Computed values

Nb$_{6}$Ta$_{2}$Ti (001) surface [C2/m], 10.0 Å film / hybrid DFT (HSE06) / workfunction 3.88 eV